Simulation summary

According to optPBE-vdW, In2La6C in Fm-3m has an electronic density of states near the Fermi level (within about 0.2 eV) of 1.076 states/eV per atom.

At the PBEsol level, SnIn4Au3 in P4mm (remark: doubtful) shows an electronic density of states near the Fermi level (within about 0.2 eV) of 0.384 states/eV per atom.